Computed values

At the DFT-r2SCAN level, tetragonal Mo₂Pt₂W (I4mm, no. 107) shows a density of states within about 0.2 eV of the Fermi level of 0.530 states/eV per atom.
According to DFT-PBEsol, tetragonal AuCo₂CuPt₄ (P4mm, no. 99) ((110)-plane biaxial strain: +3%, cell clamped out of plane) has a density of states within about 0.2 eV of the Fermi level of 0.930 states/eV per atom, a spin polarisation near the Fermi level of -50.49 %, a largest spin moment on one atom of 2.034 μB, an energy relative to the unstrained cell of 35.21 meV/atom and a mean in-plane stress, positive in tension of 12.46 GPa.
According to DFT-HSE06, cubic AlO₃Sr (Pm3̄m, no. 221) has a density of states within about 0.2 eV of the Fermi level of 0.443 states/eV per atom.
At the DFT-PBEsol level, orthorhombic ordered ScZn₂.₅Hg₀.₅ (Amm2, no. 38) shows a density of states within about 0.2 eV of the Fermi level of 0.490 states/eV per atom.